According to r²SCAN+rVV10, PdCs2TeS in Imm2, #44 has an energy separation ΔE to the next valence band of 0.15 eV.
At the DFT (r2SCAN) level, half-Heusler NiDySb shows a Dy 5d orbital occupancy per atom of 2.4, an occupied Dy 5d band center relative to the valence band maximum of -2.61 eV, a Ni 3d orbital occupancy per atom of 8.9, an occupied Ni 3d band center relative to the valence band maximum of -1.77 eV, a Sb 5s orbital occupancy per atom of 1.5 and an occupied Sb 5s band center relative to the valence band maximum of -9.91 eV.
According to DFT (r2SCAN), Ba3Al4 in Immm has a calculated bandgap of 0.00 eV.
At the DFT (r2SCAN) level, scandium nickel silicide (ScNi3Si2) in P6/mmm, #191 shows a mean ε2 over 800–2500 nm (interband only, no Drude term) of 25.
At the DFT (r2SCAN) level, Sc2IrIn in P4/mmm shows a shear modulus μ of 53.7 GPa, an E of 137 GPa, a lateral contraction ratio ν of 0.27, a mass density of 8.42 g/cm^3, an incompressibility K of 99.6 GPa and a universal elastic anisotropy index of 0.72.
At the r²SCAN+rVV10 level, C13H15IO4 in P1, #1 shows an effective mass of holes at 16° to the ac-plane normal of 6.5 m₀, a valence-band hole effective mass at an angle of 16° to a of 15 m₀ and a c-axis hole effective mass of 47 m₀.
According to DFT (r2SCAN), palladium ruthenium telluride (PdRuTe4) in P2_1/c, #14 has a free-carrier plasma frequency of 2.87 eV, an rms electron group velocity at EF of 3.23 ×10⁵ m/s, an interconnect figure of merit ρλ of 20.7 ×10⁻¹⁶ Ω m², a ħω_p,min of 2.48 eV, a plasma frequency along the direction where it is highest of 3.05 eV and a ρ × λ (best axis) of 18.2 ×10⁻¹⁶ Ω m².
At the r²SCAN+rVV10 level, Fr2H2Se in C2/c, #15 shows a heat of formation of -0.76 eV atom⁻¹.
At the DFT (r2SCAN) level, glaserite-type K3NaSe2O8 shows a K0 of 34 GPa.
According to DFT (r2SCAN), ThGeSe in I4/mmm has an absorption cross section per unit volume of a small sphere in water from 400 to 700 nm of 11 μm²/μm³ and an absorption cross section per unit volume of a small sphere in water from 700 to 1350 nm of 10 μm²/μm³.
According to DFT (r2SCAN), scandium zirconium sulfide (ScZr4S8) in R-3m, #166 has a real relative permittivity (n² − k²) at 633 nm of 4.1 and an optical dielectric constant (imaginary part, 633 nm) of 2.3.
At the r²SCAN+rVV10 level, NiAu2(CN)8·8H2O in P-1, #2 shows an elastic tensor component C44 of 12.9 GPa, an elastic tensor component C55 of 10.9 GPa, an elastic tensor component C66 of 6.4 GPa, an elastic tensor component C14 of 1.6 GPa, an elastic tensor component C15 of 4.0 GPa and an elastic tensor component C16 of -0.1 GPa.
According to r²SCAN+U, RuCoBiSrO6 in Pc, #7 has a distance between the nearest ruthenium and oxygen atoms of 1.89 Å, a distance between the nearest cobalt and oxygen atoms of 2.04 Å, a distance between the nearest bismuth and oxygen atoms of 2.22 Å and a distance between the nearest strontium and oxygen atoms of 2.46 Å.
At the DFT (r2SCAN) level, zirconium platinum carbide (Zr4PtC2) in Cmcm, #63 shows a real relative permittivity (n² − k²) at 633 nm of 0.19 and an optical dielectric constant (imaginary part, 633 nm) of 14.
According to r²SCAN+rVV10 shifted to the HSE06 gap, Cs2RbSr2Br7 in I4/mmm has a direct-transition absorption onset at α = 1 × 10⁴ cm⁻¹ of 5.48 eV, a calculated absorption onset energy minus bandgap of 0.20 eV, a direct-transition absorption onset at α = 10 × 10⁴ cm⁻¹ of 6.46 eV, a direct optical absorption coefficient α at λ = 589 nm of 0.00 per μm and an ideal solar conversion efficiency of a 0.5 micron thick PV cell without phonon-assisted absorption of 0.0 %.
At the r²SCAN + SOC level, Al2BeSiN4 in I-42m, #121 shows a spin-orbit-induced spin splitting in the valence band of 0.00 meV and a spin splitting of the conduction band of 0.00 meV.